Computed values

Formula; Case; Functional; net atomic charge of Bi from Bader analysis, defect charge state -1 [e]
rock-salt PbS; Bi substituting for S (Bi_S); r2SCAN+rVV10; -0.69